crystal, space group, theory, D(E_F) [per eV per atom]
AgYLaCa, "P4mm, tetragonal", DFT-r2SCAN, 0.86
Au5GeBi, "P4/mmm, tetragonal", DFT-r2SCAN, 0.43
AuAg4Pd3, "Immm, orthorhombic", DFT-r2SCAN, 0.30
Ba2CaLaS4, P2/m, r²SCAN+rVV10, 0.25
PtRhNb2, "P4/mmm, tetragonal", DFT-r2SCAN, 0.71
SnBiBa2S5, "Cmc21, orthorhombic", r²SCAN+rVV10, 0.17
PtPd2MgB, "P4/mmm, tetragonal", DFT-r2SCAN, 0.50
ZnPt6Ti, "P4/mmm, tetragonal", DFT-r2SCAN, 0.66
Fe2CrB4, "Immm, orthorhombic", DFT-r2SCAN, 0.29
ZnPd6Ni2, "Fmmm, orthorhombic", DFT-r2SCAN, 0.79
In5CoCa, "P4/mmm, tetragonal", DFT-r2SCAN, 0.35
Zn5TaTi4, "P4/mmm, tetragonal", DFT-r2SCAN, 0.48
LaTh4Se5, C2/m, r²SCAN+rVV10, 0.65
TcFe2Ba3O9, "P-3m1, trigonal", r²SCAN+U, 0.29
AuSbTe2, R-3m, r²SCAN+rVV10, 0.32
InLa3, "P63/mmc, hexagonal", DFT-r2SCAN, 1.10
Pd3Se2, "Cmcm, orthorhombic", DFT-r2SCAN, 0.54
GaIr2SrGe, "P4/nmm, tetragonal", DFT-r2SCAN, 0.35
Ru2HfSc2, "Cmmm, orthorhombic", DFT-r2SCAN, 0.40
Rh4GeSi3, "Pm, monoclinic", DFT-r2SCAN, 0.32
CuNiZr, "Cmcm, orthorhombic", DFT-r2SCAN, 0.53
Bi6PtNi2, "P-31m, trigonal", r²SCAN+rVV10, 0.42
InPt2MgBa, "I-4m2, tetragonal", DFT-r2SCAN, 0.46
Sn4Co4La3, "I-43m, cubic", DFT-r2SCAN, 0.43
AlY8, "I4/mmm, tetragonal", DFT-r2SCAN, 1.06
CrTb8Te13Cl, "Cmc21, orthorhombic", r²SCAN+rVV10, 0.038
Al6AuLa, "P4/mmm, tetragonal", DFT-r2SCAN, 0.24
Hf4KCN4, "R-3m, rhombohedral", DFT-r2SCAN, 0.091
Pt6B, "Fddd, orthorhombic", DFT-r2SCAN, 0.98
Al3La6S14, "P3, trigonal", DFT-r2SCAN, 0.39
AlZn2IrBa, "P4/mmm, tetragonal", DFT-r2SCAN, 0.27
ZnRh4Si2, "P4/mmm, tetragonal", DFT-r2SCAN, 0.31